non-crystalline InGaZnO4, O atom (bonded to 1 In, 1 Ga and 2 Zn; 3.39 Å from the defect) at an O vacancy (charge +2; the missing O was bonded to 2 Ga and 1 Zn; nearest metals Ga at 2.3 Å, Zn at 2.6 Å, Ga at 3.0 Å, Ga at 3.4 Å and Zn at 3.4 Å)
functional: r²SCAN
remark: not checked against measurements; a learned potential made the glass; without the cell's charged background, about 0.2 eV higher per unit of positive charge; with the core hole its sign may differ
initial-state O 1s binding-energy shift (relative to its element's mean in the defect-free film): 0.01 eV
initial-state O 1s binding-energy shift (relative to the same atom without the defect): 0.05 eV